Computed values

Calculations on Sc-doped monoclinic ZrO2 (P21/c) with Sc on 6.25% of cation sites and charge-compensating vacancies on 1.56% of O sites (coherent with the (001) plane of the polar phase at +2% biaxial strain, in its own most stable orientation, one SQS supercell (Zr30Sc2O63)) with DFT (r2SCAN) (remark: not checked against measurements) yield a calculated energy gap (counting any defect levels) of 3.89 eV.

Calculations on scission of IrH(PF3)2* into Ir(PF3)2* and H* on the (011) face of IrSi terminated by Si (axes b < a < c) with harmonic transition-state theory on RPBE//rev-vdW-DF2 yield a log10(k_1/s⁻¹), forward step, T = 200 °C of 8.6, a log10(k_1/s⁻¹), forward step, T = 300 °C of 9.4, a log10(k_1/s⁻¹), forward step, T = 400 °C of 10.0 and a log10 of the reverse rate constant in s⁻¹ at 300 °C, per site at unit coverages of 11.2.

Calculations on the reaction [C5H13O2Si]* + Ru(tmm)(CO)3 → [C5H13O2Si]Ru(tmm)(CO)2* + CO (Ru(tmm)(CO)3 = tricarbonyl(trimethylenemethane)ruthenium) at a full inhibitor layer of trimethoxy(propyl)silane (bound by Si(nPr)(OMe)3 + H* → SiC5H13O2* + CH4O; 1.6 per nm²) on amorphous Ta2O5 with 4.7 OH per nm² (1.27 nm² cell) with r2SCAN+rVV10 (remark: not checked against measurements; one patch of a glass that a learned potential made; the slab has a lower form) yield a reaction energy from the separated reactants to the adsorbed products of 0.92 eV and a reaction energy from the separated reactants to the separated products of 1.09 eV.

With PBE0-D3(BJ)//ωB97X-D3(BJ), we obtain for the dissociative attachment process e + CF3CH2I → I + CF3CH2⁻ in the gas phase (parent molecule: 1,1,1-trifluoro-2-iodoethane) (remark: not checked against measurements) a reaction threshold energy from thermochemistry at 0 K of 0.97 eV.